Simulation summary

1. CrB-type nickel monoboride, S_B center, on 1 of 12 sublattice sites: r2SCAN-L DOS within ~0.4 eV of EF 0.404 states/eV per atom
2. LaY2AlC (P2/m), Zr_La center, on 1 of 6 sublattice sites: WC DOS within ~0.4 eV of EF 0.537 states/eV per atom